Computed values

formula & symmetry & system & theory & remark & result \\
\hline
periclase (MgO) & - & C atom occupying an O lattice site, μ_tot(q = +3) = 1 μB, μ_tot(q = +2) = 2 μB, q = +3 in a metastable atomic configuration & HISS & it has rearranged away from the named sites; one charge is never the lowest (negative U); one vibration describes it poorly; such barriers missed their lab check, and real ones can be far lower & Marcus-theory energy barrier to electron capture, initial charge +3 1.50 eV; classical barrier for hole capture at charge state +2 (configuration-coordinate diagram) 0.01 eV; Marcus hole-capture barrier, q = +2 0.03 eV \\
Hf1 O4 Zr1 & No. 7 & F atom occupying an O lattice site paired with an interstitial H atom, on the O sublattice with 1 Hf and 2 Zr neighbours, average bond length 2.11 Å, total magnetization 1 μB for q = -1 and 0 μB for q = -2 & HSE06 & one charge is never the lowest (negative U); one vibration describes it poorly; from an extrapolated curve; such barriers missed their lab check, and real ones can be far lower & Marcus-theory energy barrier to electron capture, initial charge -1 0.16 eV \\
zinc-blende SiGe & No. 216 & germanium divacancy, ordered alloy, total magnetic moment 0 μB for q = 0 and 1 μB for q = -1 & HISS & the same atoms are lower as another defect; the spin is unsure; may be a broken-symmetry spin state; such barriers missed their lab check, and real ones can be far lower & Marcus hole-capture barrier, q = -1 0.15 eV \\
Ga1 In1 O4 Zn1 & No. 10 & Zn on the Ga site paired with a Ga-site vacancy, cation-ordered structure, total magnetic moment 4 μB for q = +2 and 3 μB for q = +1 & r2SCAN & the same atoms are lower as another defect; one charge would lose its carrier to a band; depends on the cell's size; from an extrapolated curve; such barriers missed their lab check, and real ones can be far lower & Marcus-theory energy barrier to electron capture, initial charge +2 2.44 eV; Marcus hole-capture barrier, q = +1 0.30 eV \\